DFT results

| Crystal | Symmetry | Theory | Result |
|---|---|---|---|
| MgH₂Se₂O₈ | #14 | r2SCAN | rms displacement of Se along the a axis at 298 K 0.097 Å; rms displacement of Se along the b axis at 298 K 0.090 Å; rms vibrational amplitude of selenium in the c direction at 298 K 0.103 Å; rms displacement of O along the a axis at 298 K 0.135 Å; rms displacement of O along the b axis at 298 K 0.129 Å; rms vibrational amplitude of oxygen in the c direction at 298 K 0.134 Å |
| SrGa2Te2Se2 | Cccm | r2SCAN+rVV10 | rms displacement of Sr along the a axis at 298 K 0.146 Å; rms displacement of Sr along the b axis at 298 K 0.108 Å; rms vibrational amplitude of strontium in the c direction at 298 K 0.134 Å; rms displacement of Ga along the a axis at 298 K 0.092 Å; rms displacement of Ga along the b axis at 298 K 0.123 Å; rms vibrational amplitude of gallium in the c direction at 298 K 0.119 Å |
| Cs4TeSe | P4/mmm | r2SCAN+rVV10 | rms vibrational amplitude of cesium in the c direction at 298 K 0.190 Å; rms displacement of Cs perpendicular to c at 298 K 0.193 Å; rms vibrational amplitude of tellurium in the c direction at 298 K 0.176 Å; rms displacement of Te perpendicular to c at 298 K 0.185 Å; rms vibrational amplitude of selenium in the c direction at 298 K 0.180 Å; rms displacement of Se perpendicular to c at 298 K 0.178 Å |
| lanarkite (Pb₂O₅S) | - | r2SCAN | rms displacement of Pb along the a axis at 298 K 0.117 Å; rms displacement of Pb along the b axis at 298 K 0.138 Å; rms vibrational amplitude of lead in the c direction at 298 K 0.123 Å; rms displacement of S along the a axis at 298 K 0.100 Å; rms displacement of S along the b axis at 298 K 0.135 Å; rms vibrational amplitude of sulfur in the c direction at 298 K 0.121 Å |
| AuK₂P | #63 | r2SCAN+rVV10 | rms displacement of K along the a axis at 298 K 0.168 Å; rms displacement of K along the b axis at 298 K 0.147 Å; rms vibrational amplitude of potassium in the c direction at 298 K 0.173 Å; rms displacement of Au along the a axis at 298 K 0.162 Å; rms displacement of Au along the b axis at 298 K 0.120 Å; rms vibrational amplitude of gold in the c direction at 298 K 0.125 Å |
| Fe₂Ca₁₁N₁₀ | #8 | r2SCAN | rms displacement of N along the a axis at 298 K 0.093 Å; rms displacement of N along the b axis at 298 K 0.094 Å; rms vibrational amplitude of nitrogen in the c direction at 298 K 0.106 Å |
| Al₂SrSiO₃N₂ | #19 | r2SCAN | rms displacement of Si along the a axis at 298 K 0.057 Å; rms displacement of Si along the b axis at 298 K 0.058 Å; rms vibrational amplitude of silicon in the c direction at 298 K 0.061 Å; rms displacement of O along the a axis at 298 K 0.092 Å; rms displacement of O along the b axis at 298 K 0.094 Å; rms vibrational amplitude of oxygen in the c direction at 298 K 0.082 Å |
| Sn₃MgCa₂Te₆ | #12 | r2SCAN+rVV10 | rms displacement of Sn along the a axis at 298 K 0.129 Å; rms displacement of Sn along the b axis at 298 K 0.131 Å; rms vibrational amplitude of tin in the c direction at 298 K 0.131 Å; rms displacement of Te along the a axis at 298 K 0.112 Å; rms displacement of Te along the b axis at 298 K 0.109 Å; rms vibrational amplitude of tellurium in the c direction at 298 K 0.109 Å |
| SnMg₂GeP₄ | #82 | r2SCAN | rms vibrational amplitude of phosphorus in the c direction at 298 K 0.097 Å; rms displacement of P perpendicular to c at 298 K 0.093 Å |
| Sn₃PtBa | #107 | r2SCAN | rms vibrational amplitude of barium in the c direction at 298 K 0.103 Å; rms displacement of Ba perpendicular to c at 298 K 0.105 Å; rms vibrational amplitude of platinum in the c direction at 298 K 0.087 Å; rms displacement of Pt perpendicular to c at 298 K 0.092 Å; rms vibrational amplitude of tin in the c direction at 298 K 0.093 Å; rms displacement of Sn perpendicular to c at 298 K 0.096 Å |
| Ba3Sc2MoO9 | P-3m1 | r2SCAN | rms vibrational amplitude of oxygen in the c direction at 298 K 0.089 Å; rms displacement of O perpendicular to c at 298 K 0.088 Å |
| CrGaS₃ | #62 | r2SCAN | rms displacement of Ga along the a axis at 298 K 0.107 Å; rms displacement of Ga along the b axis at 298 K 0.088 Å; rms vibrational amplitude of gallium in the c direction at 298 K 0.101 Å; rms displacement of Cr along the a axis at 298 K 0.090 Å; rms displacement of Cr along the b axis at 298 K 0.077 Å; rms vibrational amplitude of chromium in the c direction at 298 K 0.085 Å |